crystal; system; method; remark; isotropic ¹⁰¹Ru hyperfine coupling a [MHz]; axial ¹⁰¹Ru hyperfine coupling b (A∥ = a + 2b) [MHz]
m-HfO2; Ru_Hf, charge +2, spin 1, about C1 symmetry, nucleus: Ru with 7 O at 1.85 to 2.13 Å, part of the defect and with the most spin; DD-PBE0 on HSE06 geometries; "transition-metal guests' couplings missed their lab check; the orbital term is left out, and may be large"; 65.3; -8.98